Computed values

Boltzmann equation in the hybrid HSE06 run on K2HgSiTe4 (I-42m), temperature: 300 finished: directionally averaged HSE06 κ_L at 300 K = 0.50 W/mK, smallest principal value of the HSE06 BTE lattice thermal conductivity tensor at 300 K = 0.34 W/mK, lattice thermal conductivity anisotropy ratio κ_max/κ_min at 300 K (BTE, HSE06) = 2.67, average phonon linewidth as a percentage of frequency at 300 K from a BTE calculation at the HSE06 level = 6.53 %, off-diagonal share of the lattice thermal conductivity at 300 K in an HSE06 BTE calculation = 17.68 %
Boltzmann equation in the hybrid HSE06 run on MgZrN2 (R-3m), temperature: 300 finished: directionally averaged HSE06 κ_L at 300 K = 16.6 W/mK, smallest principal value of the HSE06 BTE lattice thermal conductivity tensor at 300 K = 10.97 W/mK, lattice thermal conductivity anisotropy ratio κ_max/κ_min at 300 K (BTE, HSE06) = 1.77, average phonon linewidth as a percentage of frequency at 300 K from a BTE calculation at the HSE06 level = 1.88 %, off-diagonal share of the lattice thermal conductivity at 300 K in an HSE06 BTE calculation = 1.68 %
Boltzmann equation in the hybrid HSE06 run on orthorhombic SmInS3 (#62), temperature: 300 finished: directionally averaged HSE06 κ_L at 300 K = 1.05 W/mK, smallest principal value of the HSE06 BTE lattice thermal conductivity tensor at 300 K = 0.89 W/mK, lattice thermal conductivity anisotropy ratio κ_max/κ_min at 300 K (BTE, HSE06) = 1.47, average phonon linewidth as a percentage of frequency at 300 K from a BTE calculation at the HSE06 level = 4.73 %, off-diagonal share of the lattice thermal conductivity at 300 K in an HSE06 BTE calculation = 28.32 %
Boltzmann equation in the hybrid HSE06 run on tetragonal Sc2SiS (#141), temperature: 300 (remark: without scattering by electrons; metallic, and in good metals electrons carry most of the heat; the lattice part leaves out scattering by electrons, so may be too high) finished: directionally averaged HSE06 κ_L at 300 K = 26.56 W/mK, smallest principal value of the HSE06 BTE lattice thermal conductivity tensor at 300 K = 19.59 W/mK, lattice thermal conductivity anisotropy ratio κ_max/κ_min at 300 K (BTE, HSE06) = 1.53
Boltzmann equation in the hybrid HSE06 run on orthorhombic La2SnO5 (#62), temperature: 300 finished: directionally averaged HSE06 κ_L at 300 K = 5.1 W/mK, smallest principal value of the HSE06 BTE lattice thermal conductivity tensor at 300 K = 3.58 W/mK, lattice thermal conductivity anisotropy ratio κ_max/κ_min at 300 K (BTE, HSE06) = 2.20, average phonon linewidth as a percentage of frequency at 300 K from a BTE calculation at the HSE06 level = 2.60 %, off-diagonal share of the lattice thermal conductivity at 300 K in an HSE06 BTE calculation = 8.71 %
Boltzmann equation in the hybrid HSE06 run on monoclinic Mg3In2S6 (#12), temperature: 300 finished: directionally averaged HSE06 κ_L at 300 K = 1.6 W/mK, smallest principal value of the HSE06 BTE lattice thermal conductivity tensor at 300 K = 1.35 W/mK, lattice thermal conductivity anisotropy ratio κ_max/κ_min at 300 K (BTE, HSE06) = 1.42, average phonon linewidth as a percentage of frequency at 300 K from a BTE calculation at the HSE06 level = 5.97 %, off-diagonal share of the lattice thermal conductivity at 300 K in an HSE06 BTE calculation = 23.93 %
Boltzmann equation in the hybrid HSE06 run on monoclinic Ca2MnTiO6 (#14), temperature: 300 (remark: without scattering by spins) finished: directionally averaged HSE06 κ_L at 300 K = 5.78 W/mK, smallest principal value of the HSE06 BTE lattice thermal conductivity tensor at 300 K = 5.29 W/mK, lattice thermal conductivity anisotropy ratio κ_max/κ_min at 300 K (BTE, HSE06) = 1.16
Boltzmann equation in the hybrid HSE06 run on Y2Ge2O7 (P43212), temperature: 300 finished: directionally averaged HSE06 κ_L at 300 K = 4.66 W/mK, smallest principal value of the HSE06 BTE lattice thermal conductivity tensor at 300 K = 4.49 W/mK, lattice thermal conductivity anisotropy ratio κ_max/κ_min at 300 K (BTE, HSE06) = 1.12, average phonon linewidth as a percentage of frequency at 300 K from a BTE calculation at the HSE06 level = 1.90 %, off-diagonal share of the lattice thermal conductivity at 300 K in an HSE06 BTE calculation = 13.49 %
Boltzmann equation in the hybrid HSE06 run on orthorhombic Cd2ZnSe2S (#44), temperature: 300 finished: directionally averaged HSE06 κ_L at 300 K = 7.6 W/mK, smallest principal value of the HSE06 BTE lattice thermal conductivity tensor at 300 K = 7.33 W/mK, lattice thermal conductivity anisotropy ratio κ_max/κ_min at 300 K (BTE, HSE06) = 1.06, average phonon linewidth as a percentage of frequency at 300 K from a BTE calculation at the HSE06 level = 2.07 %, off-diagonal share of the lattice thermal conductivity at 300 K in an HSE06 BTE calculation = 1.06 %
Boltzmann equation in the hybrid HSE06 run on monoclinic Li2Sn2Se3 (#15), temperature: 300 finished: directionally averaged HSE06 κ_L at 300 K = 0.854 W/mK, smallest principal value of the HSE06 BTE lattice thermal conductivity tensor at 300 K = 0.70 W/mK, lattice thermal conductivity anisotropy ratio κ_max/κ_min at 300 K (BTE, HSE06) = 1.47, average phonon linewidth as a percentage of frequency at 300 K from a BTE calculation at the HSE06 level = 5.55 %, off-diagonal share of the lattice thermal conductivity at 300 K in an HSE06 BTE calculation = 20.53 %